Calculated properties

formula	space group	functional	result
Sr2NiGe3	Fmmm	DFT (r2SCAN)	absorptive part ε_2 of the interband dielectric function averaged from 800 to 2500 nm 20
Ba₂RhPdGe (barium rhodium palladium germanide)	P4/nmm	DFT (r2SCAN)	σ_abs/V for a small spherical nanoparticle in water at λ = 400–700 nm 18 μm²/μm³; σ_abs/V for a small spherical nanoparticle in water at λ = 700–1350 nm 7.9 μm²/μm³
RbBa2PtO4	I4/mmm	DFT (r2SCAN)	in-plane electron effective mass m*_ab 5.1 m_0; electron effective mass along c 15 m_0
KNaNdTaO5	P4/nmm	DFT (r2SCAN)	K-site V_zz 1.88 ×10²¹ V/m²; potassium electric field gradient (EFG) asymmetry parameter 0.00; magnitude of the K quadrupole coupling constant 2.74 MHz; highest ν_NQR(K) 1.37 MHz; Na-site V_zz 0.68 ×10²¹ V/m²; sodium electric field gradient (EFG) asymmetry parameter 0.00
Cu₂ScTe₃ (copper scandium telluride)	P2₁/m	r2SCAN+rVV10	volume 25 Å³/atom
HfTiNi₂Cu₂Ga₂	P4̄m2	DFT (r2SCAN)	real part ε_1 of the complex permittivity for 633 nm light 5.2; imaginary dielectric function ε_2(633 nm) 14
Ti₂S₃ (titanium sulfide)	R3̄	hybrid DFT (HSE06)	computed electronic band gap 0.0 eV
RbFeOsO₆ (rubidium iron osmium oxide)	P312	r2SCAN+U shifted to the HSE06 gap	long-wavelength index of refraction 2.32; electronic dielectric constant 5.38; real part of the complex refractive index at 589 nm 2.76; long-wavelength birefringence 0.282; birefringence at 589 nm 0.622; lowest photon energy with direct absorption coefficient α_dir ≥ 1 μm⁻¹ 1.74 eV